Computed values

the reaction CHCHC* → CHC* + CH* on Ru(0001) by rev-vdW-DF2 → stretched C–C distance of the dissociating bond in the transition state 1.89 Å, imaginary frequency of the transition state (magnitude, rigid slab) 357 cm^-1, q_Bader(ads) at the TS -1.02 e, zero-point energy correction to the forward activation energy -0.10 eV